Computed values

Q: What does RPBE//r2SCAN+rVV10 give for the reaction HF(g) → HF(surface, split or whole) on rearranged form of hydroxylated hexagonal La2O3(0001), with OH, after adsorbing 6.7 HF per nm² (1.20 nm² cell) (remark: not checked against measurements; a rebuilt layer, which a real surface needn't reach)?
A: The mean reaction energy between zero coverage and this coverage is -1.44 eV and the average reaction energy from 5.0 per nm² to this coverage is -1.32 eV.

Q: What does LAK on r2SCAN geometries give for an O atom (bonded to 1 In, 1 Ga and 2 Zn; 3.14 Å from the defect) at an O vacancy (charge 0; the missing O was bonded to 1 Ga and 2 Zn; nearest metals Zn at 1.5 Å, Ga at 1.7 Å, Zn at 1.9 Å, Zn at 3.2 Å and Zn at 3.5 Å) in a-InGaZnO4 model prepared by cooling at 3 K/ps (remark: such values missed their lab check; a learned potential made the glass)?
A: The ¹⁷O QCC (C_Q) is -3.07 MHz.

Task: estimate the r2SCAN + Kubo-Greenwood on PBEsol geometries result for randomly placed Al vacancies in Al3Zr [I4/mmm] (D023 structure, 5.8 per 100 lattice sites, or 8% of the Al sites, atoms at rest, averaged over directions) (remark: not checked against measurements).
Answer: ρ0 126 micro-ohm cm and residual resistivity per unit defect concentration 22 μΩ cm per % of sites

Q: What does r2SCAN-D4/SMD//B3LYP-D4 give for the aqueous cleavage of the Si-O bond of Si(CH2SiH3)(OH)2-OSiH3 (a cluster model of a low-k film or a silane's monolayer) by H3PO4 (microsolvated by 3 extra waters, 1 mol/L etchant, associative route) (remark: this method missed its lab check; the change with temperature is unreliable)?
A: The common logarithm of the transition-state theory (TST) rate per bond per second in 1 molar etchant at 80 °C is 0.1 and the common logarithm of the transition-state theory (TST) rate per bond per second in 1 molar etchant at 160 °C is 0.2.

Q: What does r2SCAN+rVV10 on rev-vdW-DF2 geometries give for an ordered monolayer of the alkyne C14H26 (R-C≡CH → RCC* + ½ H2, R = dodecyl) on clean Cu(111) (3.64 molecules per square nanometre, with 1 in the computational cell) (remark: not checked against measurements)?
A: The reaction energy per molecule relative to the uncoated surface and gas-phase molecules (negative = favorable) is -1.97 eV and the work function of the surface without the monolayer is 4.95 eV.

Q: What does ωB97M-V//r2SCAN+rVV10 give for the reaction O-H* + HfCp2Me2 → O-Hf(C5H5)Me2* + CpH (HfCp2Me2 = bis(cyclopentadienyl)dimethylhafnium) on SiOCH, modeled as methylated amorphous SiO2 with 2.8 Si-CH3 and 1.4 OH per nm² (1.45 nm² surface unit cell) (remark: r2SCAN+rVV10 missed its lab check on barriers; one patch of a glass that a learned potential made; the slab may have a lower form)?
A: The activation energy Ea referenced to the adsorbed state is 1.32 eV and the transition-state energy relative to the separated reactants is 0.49 eV.

Q: What does r2SCAN+rVV10 give for wz-GaN with a cation-site Sc concentration of 41.7% ((0001) film, biaxial strain ε = 0%, one Ga28Sc20N48 quasirandom cell, lowest-lying unconstrained +P to −P path found, 48 f.u.)?
A: The cell volume per cation at the saddle point is 25.29 Å³, the c/a ratio at the transition state is 1.578 and the calculated Eg (at the transition state) is 2.71 eV.

Task: estimate the HSE06 on r2SCAN geometries result for the nearest metal to an H on metal at interstitial H (charge -1) in amorphous ternary oxide containing gallium and zinc in a mole ratio of 5 to 1 (remark: such values missed their lab check; a learned potential made the glass; some sites include a lasting rearrangement of the glass; most sites probably have a lower form).
Answer: average absolute value of e²qQ/h (C_Q) for ⁷¹Ga at 7 such sites occupied by gallium 23.0 MHz, minimum magnitude of C_Q(⁷¹Ga) over 7 such Ga sites 10.3 MHz, maximum absolute ⁷¹Ga quadrupolar coupling constant C_Q among 7 sites where that atom is Ga 36.5 MHz, 1σ width of the distribution of ⁷¹Ga quadrupolar coupling magnitudes C_Q over 7 sites where that atom is gallium 9.7 MHz, size of the quadrupole coupling C_Q of ⁷¹Ga (mean over the 3 sites where it's bonded to 3 O and 1 H) 18.5 MHz and size of the quadrupole coupling C_Q of ⁷¹Ga (mean over the 3 sites where it's bonded to 4 O and 1 H) 25.0 MHz

Q: What does rev-vdW-DF2 give for a 5-layer stack of GaS in AbbA BccB AbbA BccB AbbA stacking (anion positions in capital letters, lowest atomic plane first) (remark: not checked against measurements)?
A: The atom-averaged electrostatic potential of layer 2 minus that of layer 1 (counting from the bottom) is -9.6 mV, the atom-averaged electrostatic potential of layer 3 minus that of layer 2 (counting from the bottom) is 16.1 mV, the atom-averaged electrostatic potential of layer 4 minus that of layer 3 (counting from the bottom) is -16.1 mV and the atom-averaged electrostatic potential of layer 5 minus that of layer 4 (counting from the bottom) is 9.6 mV.

Task: estimate the r²SCAN result for Ar in an interstitial position (Ar(i)) in tetragonal ordered Ge0.25Si0.75 [P-4m2] (alloy with an ordered atomic arrangement) (remark: may be far off, from a poor partition).
Answer: Bader charge of the Ar atom in charge state 0 -0.22 e

Task: estimate the GGA-PBEsol result for the symmetric tilt boundary Σ99 (771)[1-10] in Ag (fcc) (remark: not checked against measurements; a lower structure may exist; may depend on the cell's size).
Answer: work of separation 1.99 J m⁻²

Q: What does r2SCAN ΔSCF on r2SCAN+rVV10 geometries give for a C atom (in CO; bonded to O, and to Ni of the surface) of reacted Mo(CO)6 (split into C5MoO5 (on Ni and Si) and CO (on Ni)) on clean NiSi(010) surface (indexed in Pnma with b as the shortest axis) (coverage 0.89 × 10¹⁴ cm⁻²) (remark: not checked against measurements; the thin slab distorts; the surface is metastable, as it has a lower form; other products may be lower)?
A: The chemical shift ΔEb of the C 1s photoelectron line after adding the work function of the surface without adsorbates, taking C attached to O and Mo in gas-phase Mo hexacarbonyl as zero is -2.39 eV, the initial-state part of the C 1s shift (relative to C bonded to O and Mo in gaseous hexacarbonylmolybdenum, after adding the adsorbate-free surface's work function) is 0.02 eV and the final-state (screening) part of the C 1s shift (relative to C bonded to O and Mo in gaseous hexacarbonylmolybdenum, after adding the adsorbate-free surface's work function) is -2.41 eV.